With a mean-field microkinetic model on r2SCAN+rVV10//rev-vdW-DF2 (worse than guessing on published processes), we obtain for the [Cu(iPr-amd)]2-then-SiH<sub>4</sub> thermal ALD process for Cu on Cu(111) (doses: 10 Pa for 2 s then 100 Pa for 10 s, with 5 s purges, iPr-amd: N,N'-diisopropylacetamidinate) (remark: this model missed its lab check; the precursor already loosens a ligand as it lands; the model has no sink for the precursor's carbon, so any that stays limits growth; unlimited, CVD-like growth from an endless supply of gas, with solid Si favoured) a net areal density of Cu atoms added per cycle at 100 °C of 5.2 atoms/nm² and a net areal density of Cu atoms added per cycle at 200 °C of 5900 atoms/nm².